At the r2SCAN level, NaBaNbTcO6 (F-43m) shows a net magnetic moment μ of 0.00 μB/atom. According to r2SCAN+rVV10, Rb3BeCl5 (Fm-3m) has a net magnetic moment μ of 0.00 μB/atom. According to r2SCAN, Zr2BeAl3 (P63/mmc) has a net magnetic moment μ of 0.00 μB/atom. According to r2SCAN+rVV10, Mg3TeSeS (P63mc) has a net magnetic moment μ of 0.00 μB/atom. At the r2SCAN+rVV10 level, KRuCl6 (F-43m) shows a net magnetic moment μ of 0.00 μB/atom. According to r2SCAN, SrSn2As2 (P-3m1) has a net magnetic moment μ of 0.00 μB/atom. At the HSE06 level, BaLa2Be2HfO8 (P-3) shows a net magnetic moment μ of 0.00 μB/atom. According to PBEsol, Ti3Co2Ni2Be5 (C2/m) has a net magnetic moment μ of 0.00 μB/atom. According to r2SCAN+U+rVV10, alpha-MoCl3 (C2/m) has a net magnetic moment μ of 0.00 μB/atom. According to r2SCAN+U, RbMnCl4 (P2/c) has a net magnetic moment μ of 0.00 μB/atom. According to r2SCAN, YMn2PdO6 (Cmmm) has a net magnetic moment μ of 0.70 μB/atom. At the r2SCANh level, BaThO3 (barium thorate) (Imma) shows a net magnetic moment μ of 0.00 μB/atom. According to r2SCAN, CeNi2Sb2 (P4/nmm) (remark: the magnetic order is undecided) has a net magnetic moment μ of 0.00 μB/atom. At the PBE level, KBiF6 (potassium hexafluorobismuthate) (P42/mcm) shows a net magnetic moment μ of 0.00 μB/atom. According to r2SCANh, NiTa3S6 (Cm) has a net magnetic moment μ of 0.18 μB/atom. At the r2SCAN+rVV10 level, BaPtSb (P-6m2) shows a net magnetic moment μ of 0.00 μB/atom. At the r2SCAN level, HfAuGa (P-6m2) shows a net magnetic moment μ of 0.00 μB/atom. According to PBE, RbHoSe2 (R-3m) (remark: 4f moments left out) has a net magnetic moment μ of 0.00 μB/atom. According to r2SCAN, NaSr2Zn2N3 (I4/mmm) has a net magnetic moment μ of 0.01 μB/atom. At the PBEsol level, TlNO2 (thallium(I) nitrite) (P31) shows a net magnetic moment μ of 0.00 μB/atom. At the r2SCAN level, AlCrO3(AsO4) (P1) shows a net magnetic moment μ of 0.00 μB/atom. According to r2SCAN, AcCuNb2O7 (P2/m) has a net magnetic moment μ of 0.00 μB/atom. At the HSE06 level, Li2CuN (P-3m1) shows a net magnetic moment μ of 0.00 μB/atom. According to r2SCAN, Li2MnS2 (Ibam) has a net magnetic moment μ of 0.00 μB/atom.